Calculated properties

cubic Na6MgH8 (No. 225) was studied in r2SCAN, where its calculated bandgap energy equals 4.09 eV. Within HSE06, triclinic C20H16Br2 (No. 2) is found to have a calculated bandgap energy of 3.89 eV. Within HSE06, tetragonal Np4PuS10 (No. 87) is found to have a calculated bandgap energy of 1.42 eV. Within HSE06, C30H30N2O16Tm2 (P-1) (remark: 4f levels left out) is found to have a calculated bandgap energy of 4.41 eV. trigonal BaInCrF6 (No. 156) was studied in HSE06, where its calculated bandgap energy equals 4.01 eV. monoclinic LiBrF6 (No. 12) was studied in HSE06, where its calculated bandgap energy equals 4.74 eV. rhombohedral Gd2ZnFeO6 (No. 148) was studied in HSE06, where its calculated bandgap energy equals 0.00 eV. Within r²SCAN+U, K2PuBr4Cl2 (C2/m) is found to have a calculated bandgap energy of 1.49 eV. orthorhombic Sr2GaSn3 (No. 25) was studied in r2SCAN, where its calculated bandgap energy equals 0.00 eV. Within HSE06, hexagonal YScCSe (No. 187) is found to have a calculated bandgap energy of 0.33 eV. monoclinic Pb2Zr3S8 (No. 12) was studied in HSE06, where its calculated bandgap energy equals 1.69 eV. trigonal KNaCuF6 (No. 149) was studied in r2SCAN, where its calculated bandgap energy equals 0.39 eV.